Simulation summary

compound; space group; system; method; remark; result
intermetallic Hf₂Au; I4/mmm, tetragonal; (001)-oriented surface, 11.5 Å film; DFT (r2SCAN); -; electronic DOS in a window of about ±0.2 eV centered on the Fermi energy 1.370 states/eV per atom
tantalum niobium tungsten carbide (Ta₂Nb₃WC₆); C2/m, monoclinic; (100)-oriented surface, 4.7 Å film; DFT-PBEsol; -; electronic DOS in a window of about ±0.2 eV centered on the Fermi energy 0.616 states/eV per atom
hcp Rh; P63/mmc; (10-11) surface, 8.3 Å film; optB88-vdW; -; electronic DOS in a window of about ±0.2 eV centered on the Fermi energy 1.790 states/eV per atom
HfWO4; Cmmm; (010) surface, 6.9 Å film; DFT-PBEsol; -; electronic DOS in a window of about ±0.2 eV centered on the Fermi energy 0.713 states/eV per atom
ordered CrAs₀.₅Sb₀.₅; P6̄m2, hexagonal; (112̄0)-oriented surface, 7.6 Å film; DFT-PBE; -; "electronic DOS in a window of about ±0.2 eV centered on the Fermi energy 0.633 states/eV per atom; near-E_F spin polarization 55.48 %; max. atomic spin moment m_s 3.171 μ_B"
zirconium silicide (Zr₃Si); P4₂/n, tetragonal; (110)-oriented surface, 7.7 Å film; r²SCAN+D3(BJ); -; electronic DOS in a window of about ±0.2 eV centered on the Fermi energy 0.910 states/eV per atom
WMoC2; Imm2; -; DFT-PBE; -; "electronic DOS in a window of about ±0.2 eV centered on the Fermi energy 0.185 states/eV per atom; average Fermi velocity 5.258 10⁵ m/s"
LiTa2S4; P-3m1; sheet, 2 layers; DFT (LDA); -; electronic DOS in a window of about ±0.2 eV centered on the Fermi energy 0.379 states/eV per atom
intermetallic PtNiCuAl₃; P4mm, tetragonal; (110)-oriented surface, 8.4 Å film; DFT (r2SCAN); -; electronic DOS in a window of about ±0.2 eV centered on the Fermi energy 0.323 states/eV per atom
pyrite-type palladium diarsenide; -; (001)-oriented surface, 11.9 Å film; DFT (LDA); doubtful; electronic DOS in a window of about ±0.2 eV centered on the Fermi energy 0.241 states/eV per atom
ordered PtGe₀.₅Si₀.₅; Pmn2₁, orthorhombic; (100)-oriented surface, 7.3 Å film; DFT-PBEsol; -; electronic DOS in a window of about ±0.2 eV centered on the Fermi energy 0.432 states/eV per atom
HfZr; R-3m; (10-10) surface, 5.4 Å film; DFT-PBEsol; -; electronic DOS in a window of about ±0.2 eV centered on the Fermi energy 1.313 states/eV per atom
cobalt nickel silicide (CoNiSi₄); R3̄m, rhombohedral; (112̄0)-oriented surface, 7.5 Å film; WC; -; electronic DOS in a window of about ±0.2 eV centered on the Fermi energy 0.378 states/eV per atom
intermetallic Pt₃Hg; Pm3̄m, cubic; (111)-oriented surface, 11.6 Å film; DFT (r2SCAN); -; electronic DOS in a window of about ±0.2 eV centered on the Fermi energy 0.957 states/eV per atom
Sn₂CGe; R3m, rhombohedral; -; DFT-PBEsol; -; "electronic DOS in a window of about ±0.2 eV centered on the Fermi energy 0.193 states/eV per atom; average Fermi velocity 4.477 10⁵ m/s"
ZrTi2C3; P-3m1; -; RPBE; -; electronic DOS in a window of about ±0.2 eV centered on the Fermi energy 0.151 states/eV per atom
intermetallic Ni₂AuSn; Cmcm, orthorhombic; (001)-oriented surface, 4.3 Å film; vdW-DF-cx; -; electronic DOS in a window of about ±0.2 eV centered on the Fermi energy 0.729 states/eV per atom
ordered Mo₀.₅W₀.₅N; P6̄m2, hexagonal; -; rev-vdW-DF2; -; "electronic DOS in a window of about ±0.2 eV centered on the Fermi energy 0.535 states/eV per atom; average Fermi velocity 6.180 10⁵ m/s"
intermetallic GaHg; P2₁3, cubic; (001)-oriented surface, 11.4 Å film; DFT-PBEsol; -; electronic DOS in a window of about ±0.2 eV centered on the Fermi energy 0.311 states/eV per atom
SrZn2N2; P2/m; (110) surface, 7.6 Å film; r²SCAN+D3(BJ); -; electronic DOS in a window of about ±0.2 eV centered on the Fermi energy 0.126 states/eV per atom
intermetallic RuFe₂Ni; P4/mmm, tetragonal; (110)-oriented surface, 6.3 Å film; DFT-PBEsol; -; "electronic DOS in a window of about ±0.2 eV centered on the Fermi energy 1.571 states/eV per atom; near-E_F spin polarization -11.08 %; max. atomic spin moment m_s 2.632 μ_B"
AgInSTe; R3m, rhombohedral; -; DFT-PBEsol; -; "electronic DOS in a window of about ±0.2 eV centered on the Fermi energy 0.376 states/eV per atom; average Fermi velocity 5.312 10⁵ m/s"
PtPdGeSi; Pmn2₁, orthorhombic; -; DFT (LDA); -; electronic DOS in a window of about ±0.2 eV centered on the Fermi energy 0.248 states/eV per atom
vanadium monoboride; Fm3̄m, cubic; -; DFT-PBE; -; "electronic DOS in a window of about ±0.2 eV centered on the Fermi energy 0.271 states/eV per atom; average Fermi velocity 4.219 10⁵ m/s"
calcium beryllium germanide (CaBe₂Ge₂); P4/nmm, tetragonal; (100)-oriented surface, 4.0 Å film; DFT-PBE; -; electronic DOS in a window of about ±0.2 eV centered on the Fermi energy 0.494 states/eV per atom
Cs2NF; Imm2; -; DFT-PBE; -; "electronic DOS in a window of about ±0.2 eV centered on the Fermi energy 1.342 states/eV per atom; average Fermi velocity 1.791 10⁵ m/s"
V₂STe₂; P6̄m2, hexagonal; (112̄0)-oriented surface, 3.8 Å film; DFT-PBEsol; -; "electronic DOS in a window of about ±0.2 eV centered on the Fermi energy 0.875 states/eV per atom; near-E_F spin polarization 99.99 %; max. atomic spin moment m_s 2.263 μ_B"
intermetallic Li₄Mg₂AuGa; R3m, rhombohedral; (112̄0)-oriented surface, 4.6 Å film; WC; doubtful; electronic DOS in a window of about ±0.2 eV centered on the Fermi energy 0.277 states/eV per atom
Pt; Fm-3m; (001) surface, 11.9 Å film; MS2; doubtful; electronic DOS in a window of about ±0.2 eV centered on the Fermi energy 1.869 states/eV per atom
tantalum(V) oxide; -; (010) slab, about 13 Å thick, with S for the outermost O; DFT (LDA); doubtful; electronic DOS in a window of about ±0.2 eV centered on the Fermi energy 0.292 states/eV per atom
CSi₂; C2/m, monoclinic; (010)-oriented surface, 8.1 Å film; DFT-PBE; -; electronic DOS in a window of about ±0.2 eV centered on the Fermi energy 0.234 states/eV per atom
hcp metallic lead; -; (0001)-oriented surface, 8.7 Å film; DFT (r2SCAN); -; electronic DOS in a window of about ±0.2 eV centered on the Fermi energy 0.843 states/eV per atom